DFT results

crystal & symmetry & theory & volume [Å³ per atom] \\
\hline
Cs2FeMoS4 & Fddd & r2SCAN+rVV10 & 29.4 \\